First-principles data

crystal	case	functional	remark	result
gaseous Si(allyl)(OMe)3	name: (allyl)trimethoxysilane	r2SCAN-D4//ωB97X-D3(BJ)	not checked against measurements	adiabatic ionization energy 7.97 eV
gaseous La(NCO)2	name: bis(isocyanato)lanthanum	ωB97M-V//ωB97X-D3(BJ)	not checked against measurements	adiabatic ionization energy 5.66 eV
gaseous GaH(NMe2)2	name: bis(dimethylamido)hydridogallium	CCSD(T)//ωB97X-D3(BJ)	not checked against measurements	adiabatic ionization energy 7.54 eV
gaseous Hf(NHtBu)(OMe)2	name: (tert-butylamido)dimethoxohafnium	ωB97M-V//ωB97X-D3(BJ)	not checked against measurements	adiabatic ionization energy (the cation is rearranged) 5.50 eV